First-principles data

| compound | case | theory | remark | intrinsic-atomic-orbital (IAO) charge of N (ground state) [e] |
|---|---|---|---|---|
| Al2O3 on (0001) GaN | N atom (bonded to 3 Ga at 1.83 to 1.84 Å; 2.1 Å from the defect's centre; 4.2 Å into the GaN from the interface at the Ga face (0001) of GaN) at a Ga vacancy (charge -3; 3.4 Å into the GaN from the interface at the Ga face (0001) of GaN) in a stack | DFT-HSE06 | one small model of the interface; the glass has partly ordered; includes a wider rearrangement of the stack | -0.91 |